r2SCAN (VASP, relaxed, spin orbit: False) gives tin replacing silicon at site 2 (surrounded by 2 Ti and 4 Si) in atomic plane 2 of sample 9 of an amorphous Ti0.50Si0.50 contact on silicon an E_seg (bulk → site) of -0.00452 eV, a ΔSBH for electrons of 0.00742 eV and a dopant-induced volume change of 9.13 Å³. r2SCAN (VASP, relaxed) gives As for Si in plane 2 (site 4, with 1 Ti and 4 Si as neighbours) at a contact of amorphous Ti0.62Si0.38 on Si, sample 2 an E_seg (bulk → site) of -0.453 eV, a ΔSBH for electrons of -0.0435 eV and a dopant-induced volume change of 7.68 Å³. PET-MAD (a learned potential, unrelaxed) predicts that S for Ge in plane 1 (site 3, with 2 Ti and 4 Ge as neighbours) at a contact of amorphous Ti0.50Ge0.50 on Ge, sample 2 has an E_seg (bulk → site) of -1.30 eV. PET-MAD (a learned potential, unrelaxed) predicts that In for Si in the film (site 10, with 4 Ti and 3 Si as neighbours) at a contact of amorphous Ti0.50Si0.50 on Si, wide sample 10 has an E_seg (bulk → site) of -1.05 eV. PET-MAD (a learned potential, unrelaxed) gives the S-doped a-Ti0.50(Si,Ge)0.50/Si0.5Ge0.5 contact (wide sample 1, dopant on Si site 4 in plane 3, coordination: 1 Ge + 3 Si) an E_seg (bulk → site) of -0.632 eV. PET-MAD (a learned potential, unrelaxed) gives wide model 6 of the a-Ti0.50(Si,Ge)0.50/Si0.5Ge0.5 interface with Sb_Ge in plane 3 (site 5, first shell of 1 Ge and 3 Si) an E_seg (bulk → site) of -0.185 eV. r2SCAN (VASP, relaxed) gives Ga for Si in plane 2 (site 1, with 2 Ge and 2 Si as neighbours) at a contact of amorphous Ti0.33(Si,Ge)0.67 on Si0.5Ge0.5, sample 2 an E_seg (bulk → site) of 0.019 eV, a ΔSBH for electrons of 0.305 eV and a dopant-induced volume change of 0.338 Å³. HSE06 + SOC gives the Sb-doped a-Ti0.33Si0.67/Si contact (sample 4, dopant on Si site 13 in the film, coordination 5 Ti + 4 Si) an E_seg (bulk → site) of 0.77 eV and a ΔSBH for electrons of -0.106 eV. PET-MAD (a learned potential, unrelaxed) predicts that P for Ge in the film (site 8, with 6 Ti and 1 Ge as neighbours) at a contact of amorphous Ti0.50(Si,Ge)0.50 on Si0.5Ge0.5, sample 6 has an E_seg (bulk → site) of -1.42 eV. r2SCAN (VASP, relaxed) predicts that S for Si in plane 2 (site 1, with 4 Si as neighbours) at a contact of amorphous Ti0.50Si0.50 on Si, sample 14 has an E_seg (bulk → site) of -1.77 eV, a ΔSBH for electrons of 0.00315 eV and a dopant-induced volume change of -10.4 Å³. HSE06 + SOC gives substitutional B on Si site 2 (2 Ti, 3 Ge and 1 Si neighbors) in the amorphous Ti0.33(Si,Ge)0.67 contact layer on Si0.5Ge0.5 (sample 3) an E_seg (bulk → site) of -0.488 eV and a ΔSBH for electrons of 0.158 eV. PET-MAD (a learned potential, unrelaxed) predicts that sample 1 of Si0.5Ge0.5 contacted by amorphous Ni0.50(Si,Ge)0.50 with the Si atom at site 1 of plane 3 (adjacent to 2 Ge and 2 Si) replaced by Ga has an E_seg (bulk → site) of 0.0609 eV.